| Compound | Space group | Method | Remark | Formation energy [eV per atom] |
|---|---|---|---|---|
| Ag1 Al2 Sb1 Sn2 | P-6m2, hexagonal | PBEsol | doubtful: it includes the strain energy of another functional's geometry | 0.16 |
| ordered In0.5Ga0.5Se0.25Te0.75 | Fmm2, orthorhombic | PBE | doubtful: it includes the strain energy of another functional's geometry | -0.32 |